Formula, Case, Method, Remark, "log10 of the site-normalized net reaction rate in s⁻¹ at 150 °C, with competing channels neglected", "log10 of the site-normalized net reaction rate in s⁻¹ at 250 °C, with competing channels neglected", "log10 of the site-normalized net reaction rate in s⁻¹ at 350 °C, with competing channels neglected", "log10 of the site-normalized net reaction rate in s⁻¹ at 450 °C, with competing channels neglected"
α-cristobalite SiO2(101) with 4.9 Si-H per nm², "reaction Si-H* + MoOCl4 → Si-(MoOCl4·H)*, 1.63 nm² cell, gas at 10 Pa", transition-state theory on ωB97M-V//r²SCAN+rVV10, "r2SCAN+rVV10 missed its lab check on sticking probabilities; the product can fall back, so it assumes a further step that takes 1 s; with estimated vibrations", -13.2, -10.9, -9.3, -9.1